r²SCAN+SOC predicts that BaSrHfSnO6 [Pmmm] has an electron band mass of 0.37 m_0.
MACE-MPA-0 (machine-learned potential) predicts that Pt5NiGe3Si [Amm2, no. 38] has a bulk modulus B0 of 169 GPa.
r2SCAN meta-GGA gives CoNi2Pd [P3m1, no. 156] (cell parameters taken from CoNi2Cu) a magnetic moment of 0.91 μB per atom.
CHGNet 0.3.0 (machine-learned potential) predicts that Mn3Fe3Ge2 [P-6m2, no. 187] (under uniaxial strain of -1.5% in the [0001] direction) has an elastic strain energy of 0.751 meV per atom and a uniaxial normal stress (compression negative) of -1.509 GPa.
r²SCAN+D3(BJ) gives WMoS2Se2 [Cm] (+3.6% shear strain between [010] and [001]) a lowest q = 0 optical phonon frequency ν_opt (minus sign if imaginary) of 119.5 cm^-1, an average high-frequency dielectric constant of 12.10 and a directionally averaged long-wavelength refractive index of 3.478.
PBE+D3(BJ) predicts that NbWMo2Se8 [P3m1, no. 156] ((0001)-plane biaxial strain: -1%) has an a of 3.281 angstrom, a length of lattice vector c of 25.43 angstrom, a ρ_calc of 7.708 g cm⁻³, a mean nearest-neighbour (NN) spacing of 2.540 angstrom, a shortest W nearest-neighbour distance of 2.536 angstrom and a distance from tungsten to the furthest atom in its first coordination sphere of 2.536 angstrom.
DFT (PBE) gives MnFe2 [P-3m1, no. 164] ((0001)-plane biaxial strain: +1.5%) a mean atomic volume of 11.5 A^3/atom.
DFT (PBEsol) gives a sheet of MnBi2Te4 an ionization energy of 4.71 eV.